{"formula": "HgCu₂GeS₂Se₂ (110)", "sg": "Fmm2", "case": "8.4 Å thick", "xc": "DFT (LDA)", "workfunction [eV]": 5.5}